Computed values

We ran r²SCAN on Sc₂CO (C2/c) and found that its real permittivity ε′ at 633 nm is 7.9 and its imaginary permittivity ε″ at 633 nm is 7.6.